Computed values

Compound & Case & Method & Restoring force on the TiO group at t = 75.96 fs [eV/Å] & Restoring force on the TiO group at t = 91.12 fs [eV/Å] & Restoring force on the TiO group at t = 107.36 fs [eV/Å] & Restoring force on the TiO group at t = 123.4 fs [eV/Å] & Restoring force on the TiO group at t = 142.74 fs [eV/Å] & Restoring force on the TiO group at t = 161.24 fs [eV/Å] \\
\hline
initially bare TiN(100), then modified (N replaced by 2 O: 5.6 per nm²) & recoil ejection of TiO from the surface, kick along the outward normal to the group TiO as a whole with ligands that it shared with its neighbours, which has 3 Ti-N, 2 Ti-O and 1 O-Ti bonds to the surface and whose Ti lies 1.77 Å below the highest atom, 0.71 nm² cell at 0 K, one trajectory after a recoil of 13.95 eV & r²SCAN molecular dynamics & 1.02 & 1.03 & 0.86 & 0.79 & 0.39 & 0.19 \\